DFT results

According to r²SCAN, the (101) surface of Ti5NiGa4 (P4/mmm) (11.0 Å film) has a magnetic moment of 0.2 μB per atom.
At the GAM level, the (001) face of monoclinic Rb2VSe5 (C2) (14.8 Å slab) (remark: not the ground state) shows a magnetic moment of 0.0 μB per atom.
At the PBEsol level, Fe4NiPt3 (I4/mmm) shows a magnetic moment of 1.6 μB per atom.
At the optPBE-vdW level, cubic Cr4Fe8AlGa3 (P-43m) (remark: doubtful) shows a magnetic moment of 0.6 μB per atom.
At the vdW-DF2 level, K2VBr6 (C2/m) shows a magnetic moment of 0.1 μB per atom.
At the HSE06 level, the (001) surface of Nb2Co7 (C2/m) (17.5 Å film) (remark: doubtful: the cells may be in different spin or electronic states, so their differences needn't come from the stated change) shows a magnetic moment of 1.2 μB per atom.
At the HSE06 level, tetragonal MgMnSe2 (P-4m2) shows a magnetic moment of 1.2 μB per atom.
According to r²SCAN, orthorhombic CoCuAgAl2 (Cmcm) has a magnetic moment of 0.4 μB per atom.